Q: What does PET-OMat-S (machine-learned potential) give for neutral Al_Cu in hexagonal YCu₃Al₂ [P6/mmm] (54-atom host supercell, chemical potentials taken from the elemental phases)?
A: The formation energy E_f is -0.2 eV.

Task: estimate the DFT (LDA) result for neutral V_W in hexagonal TaWS₄ [P6̄m2] (24-atom host supercell, chemical potentials taken from the elemental phases) (remark: doubtful: it includes the strain energy of another functional's geometry).
Answer: formation energy E_f 6.5 eV

Q: What does r2SCAN+rVV10 give for a neutral Sr vacancy in SrH2S2 [P-3m1] (45-atom cell, from the pure elements)?
A: The formation energy E_f is 8.6 eV.

Task: estimate the DFT (LDA) result for neutral Mo_Co (next to 6 Co, 1 Mo, 2 Ni and 3 Ti) in rhombohedral Ti₂MoCo₆Ni₃ [R3m] (36-atom host supercell, chemical potentials taken from the elemental phases) (remark: doubtful: it includes the strain energy of another functional's geometry).
Answer: formation energy E_f 1.2 eV

Q: What does DFT (PBEsol) give for neutral V_Na in cubic NaAg₃HfS₄ [P4̄3m] (36-atom host supercell, chemical potentials taken from the elemental phases)?
A: The formation energy E_f is 2.8 eV.

Task: estimate the DFT (r2SCAN) result for neutral V_Ti (site 1 of 3) in orthorhombic Ti₅Pt₅Ge₂Si₃ [Imm2] (30-atom host supercell, chemical potentials taken from the elemental phases).
Answer: formation energy E_f 4.7 eV

Q: What does r2SCAN+SOC give for a neutral Cu-on-Ag antisite in MgAgCu2 [I-4m2] (32-atom cell, from the pure elements) (remark: doubtful: it includes the strain energy of another functional's geometry)?
A: The formation energy E_f is 0.0 eV.

Task: estimate the DFT (r2SCAN) result for neutral V_Ba (14-fold site) in orthorhombic Ba₅Pd₂Bi [Fmmm] (32-atom host supercell, chemical potentials taken from the elemental phases).
Answer: formation energy E_f 0.2 eV

Q: What does hybrid DFT (HSE06) give for neutral V_In in cubic Ti₆PdIn [Pm3̄] (32-atom host supercell, chemical potentials taken from the elemental phases) (remark: doubtful: it includes the strain energy of another functional's geometry)?
A: The formation energy E_f is 3.4 eV.

Task: estimate the DFT (PBEsol) result for neutral V_Co (next to 6 Al, 6 Co and 2 Nb) in orthorhombic NbCo₆Al₅ [Cmmm] (36-atom host supercell, chemical potentials taken from the elemental phases).
Answer: formation energy E_f 1.1 eV

Q: What does MACE-MPA-0 (machine-learned potential) give for neutral Caᵢ in tetragonal Ca₂Pt₃AlGe₄ [P4̄m2] (30-atom host supercell, chemical potentials taken from the elemental phases)?
A: The formation energy E_f is 2.2 eV.

Task: estimate the hybrid DFT (HSE06) result for neutral Naᵢ in glaserite-type Rb₃NaRu₂O₈ (28-atom host supercell, chemical potentials taken from the elemental phases) (remark: doubtful: it includes the strain energy of another functional's geometry).
Answer: formation energy E_f -0.8 eV

Q: What does PET-OMAD-S (machine-learned potential) give for neutral Pd_Li (next to 4 Li and 4 Pd) in cubic Li₂PdSb [F4̄3m] (32-atom host supercell, chemical potentials taken from the elemental phases)?
A: The formation energy E_f is 0.7 eV.

Task: estimate the rSCAN result for neutral V_La in cubic LaAg₄Sn [F4̄3m] (24-atom host supercell, chemical potentials taken from the elemental phases) (remark: doubtful: it includes the strain energy of another functional's geometry).
Answer: formation energy E_f 1.6 eV

Q: What does GAM give for a neutral La vacancy (next to 1 Pt, 3 S and 2 Se) in La4PtSeS2 [P2/m] (32-atom cell, from the pure elements) (remark: doubtful: it includes the strain energy of another functional's geometry)?
A: The formation energy E_f is 1.6 eV.

Task: estimate the DFT (r2SCAN) result for neutral Ge_Si in orthorhombic Sr₂AgGeSi₂ [Fmmm] (24-atom host supercell, chemical potentials taken from the elemental phases).
Answer: formation energy E_f -0.1 eV

Task: estimate the MACE-MPA-0 (machine-learned potential) result for neutral V_Ba (site 2 of 2) in rhombohedral BaBiO₃ (barium bismuthate) [R3] (30-atom host supercell, chemical potentials taken from the elemental phases).
Answer: formation energy E_f 5.9 eV

Q: What does OFR2 give for neutral V_N in NaCl-type neptunium nitride (N-rich environment, 32 atoms per supercell) (remark: doubtful: it includes the strain energy of another functional's geometry)?
A: The formation energy E_f is 3.8 eV.

Q: What does MACE-MPA-0 (machine-learned potential) give for a neutral Mn vacancy in MoMnCo2 [P4/mmm] (32-atom cell, from the pure elements)?
A: The formation energy E_f is 2.2 eV.

Task: estimate the SG4 result for neutral Zr_Zn in monoclinic Zr₄ZnO₂ [P2₁/m] (28-atom host supercell, chemical potentials taken from the elemental phases) (remark: doubtful: it includes the strain energy of another functional's geometry).
Answer: formation energy E_f 2.1 eV

Q: What does MS2 give for neutral V_Ag in monoclinic Ti₃AgAl₄ [P2/m] (32-atom host supercell, chemical potentials taken from the elemental phases) (remark: doubtful: it includes the strain energy of another functional's geometry)?
A: The formation energy E_f is 1.0 eV.

Q: What does r2SCAN+SOC give for neutral W_Mo in hexagonal WTiMo₂Te₈ [P6̄m2] (48-atom host supercell, chemical potentials taken from the elemental phases) (remark: doubtful: it includes the strain energy of another functional's geometry)?
A: The formation energy E_f is 0.7 eV.

Q: What does MACE-MPA-0 (machine-learned potential) give for neutral V_O (next to 6 Mg) in trigonal Mg₂ZnO₃ [P3̄m1] (24-atom host supercell, chemical potentials taken from the elemental phases)?
A: The formation energy E_f is 7.4 eV.

Task: estimate the PET-MAD-S 1.6 (machine-learned potential) result for a neutral Mo-on-Si antisite (next to 8 Mo and 2 Si) in TaMo4Si3 [C2/c] (32-atom cell, from the pure elements).
Answer: formation energy E_f 2.5 eV

Q: What does optPBE-vdW give for a neutral O vacancy (5-fold site) in Ba2CuWO6 [I4/mmm] (30-atom cell, from the pure elements) (remark: doubtful: it includes the strain energy of another functional's geometry)?
A: The formation energy E_f is 3.4 eV.

Task: estimate the LAK result for neutral Al_Ga (site 1 of 2) in monoclinic InGa₃Al₄As₈ [C2] (32-atom host supercell, chemical potentials taken from the elemental phases) (remark: doubtful: it includes the strain energy of another functional's geometry).
Answer: formation energy E_f -0.2 eV

Q: What does r2SCAN-L give for a neutral Cu vacancy in Pd3CuZn2 [P4/mmm] (24-atom cell, from the pure elements) (remark: doubtful: it includes the strain energy of another functional's geometry)?
A: The formation energy E_f is 0.7 eV.

Q: What does optB88-vdW give for neutral Srᵢ in monoclinic Sr₃MgAg₈ [Cm] (36-atom host supercell, chemical potentials taken from the elemental phases) (remark: doubtful: it includes the strain energy of another functional's geometry)?
A: The formation energy E_f is 0.8 eV.

Q: What does BEEF-vdW give for neutral V_Sb in rhombohedral InGa₃As₃Sb [R3m] (32-atom host supercell, chemical potentials taken from the elemental phases) (remark: doubtful: it includes the strain energy of another functional's geometry)?
A: The formation energy E_f is -0.1 eV.

Q: What does DFT (LDA) give for neutral P_As (site 1 of 3) in orthorhombic Ga₈PAs₇ [Fmm2] (32-atom host supercell, chemical potentials taken from the elemental phases) (remark: doubtful: it includes the strain energy of another functional's geometry)?
A: The formation energy E_f is -0.1 eV.

Task: estimate the hybrid DFT (HSE06) result for a neutral Sn-on-Mg antisite in MgSn2 [R32] (24-atom cell, Sn-rich) (remark: doubtful: it includes the strain energy of another functional's geometry).
Answer: formation energy E_f 0.4 eV

Task: estimate the SevenNet-l3i5 (machine-learned potential) result for neutral V_Y in tetragonal Ca₅Mg₄Y [P4/mmm] (40-atom host supercell, chemical potentials taken from the elemental phases).
Answer: formation energy E_f 0.3 eV